Calculated properties

r2SCAN predicts that a Ga atom (bonded to 4 O; 3.26 Å from the defect) at an O vacancy (charge 0; the missing O was bonded to 1 In and 2 Ga; nearest metals Ga at 1.6 Å, Ga at 1.6 Å, In at 2.9 Å, Ga at 3.1 Å and Zn at 3.1 Å) in amorphous multicomponent oxide with In, Ga and Zn cations in a mole ratio of 1:2:1 (remark: such values missed their lab check; a learned potential made the glass) has a nuclear quadrupole coupling constant C_Q of ⁷¹Ga of 16.9 MHz and an electric field gradient asymmetry parameter of 0.68.